Sn2K2S3 in I2_13, #199 / a fit to the RPA's screening (on r2SCAN's bands) / range-separation parameter: 1.11 Å⁻¹
MgZn3S4 in P-43m / a fit to the RPA's screening (on r2SCAN's bands) / range-separation parameter: 1.26 Å⁻¹
rhombohedral Sb2Se3 in R-3m, #166 / a fit to the RPA's screening (on r2SCAN's bands) / range-separation parameter: 1.19 Å⁻¹
Ag2CdSiSe4 in I-42m / a fit to the RPA's screening (on r2SCAN's bands) / range-separation parameter: 1.21 Å⁻¹
ordered Mg0.25Zn0.75Te in I-42m, #121 / a fit to the RPA's screening (on r2SCAN's bands) / range-separation parameter: 1.15 Å⁻¹
Bi2Ge2O7 in C2/m / a fit to the RPA's screening (on r2SCAN's bands) / range-separation parameter: 1.31 Å⁻¹
La4Sr3O9 in Cc, #9 / a fit to the RPA's screening (on r2SCAN's bands) / range-separation parameter: 1.38 Å⁻¹
inverse spinel SnMg2O4 in Imma, #74 / a fit to the RPA's screening (on r2SCAN's bands) / range-separation parameter: 1.40 Å⁻¹
KAg3Te2 in C2/m / a fit to the RPA's screening (on r2SCAN's bands) / range-separation parameter: 1.21 Å⁻¹
α-Ga2O3 in R-3c, #167 / a fit to the RPA's screening (on r2SCAN's bands) / range-separation parameter: 1.51 Å⁻¹
Tl3AsSe4 in Pnma / a fit to the RPA's screening (on r2SCAN's bands) / range-separation parameter: 1.15 Å⁻¹
Be2MgN2 in P-3m1, #164 / a fit to the RPA's screening (on r2SCAN's bands) / range-separation parameter: 1.46 Å⁻¹
In2HgS4 in Fd-3m, #227 / a fit to the RPA's screening (on r2SCAN's bands) / range-separation parameter: 1.25 Å⁻¹
kyawthuite (BiSbO4) in C2/c / a fit to the RPA's screening (on r2SCAN's bands) / range-separation parameter: 1.38 Å⁻¹
Nb2SrBa3O9 in P-3m1, #164 / a fit to the RPA's screening (on r2SCAN's bands) / range-separation parameter: 1.38 Å⁻¹
olivine-type Ca2SiS4 / a fit to the RPA's screening (on r2SCAN's bands) / range-separation parameter: 1.24 Å⁻¹
Al15Zn16BiO16N16 in Cm, #8 / a fit to the RPA's screening (on r2SCAN's bands) / range-separation parameter: 1.37 Å⁻¹
In2CdSe4 in I-42m, #121 / a fit to the RPA's screening (on r2SCAN's bands) / range-separation parameter: 1.17 Å⁻¹
Ba5Ta4O15 in P-3m1 / a fit to the RPA's screening (on r2SCAN's bands) / range-separation parameter: 1.41 Å⁻¹
ordered Mg0.25Zn0.75Se in I-42m, #121 / a fit to the RPA's screening (on r2SCAN's bands) / range-separation parameter: 1.20 Å⁻¹
Zn2GeS4 in I-4, #82 / a fit to the RPA's screening (on r2SCAN's bands) / range-separation parameter: 1.28 Å⁻¹
ordered Hg0.2Cd0.8S in R3m, #160 / a fit to the RPA's screening (on r2SCAN's bands) / range-separation parameter: 1.22 Å⁻¹
Bi2BaO4 in C2/m, #12 / a fit to the RPA's screening (on r2SCAN's bands) / range-separation parameter: 1.28 Å⁻¹
GaNaP in C2/m, #12 / a fit to the RPA's screening (on r2SCAN's bands) / range-separation parameter: 1.16 Å⁻¹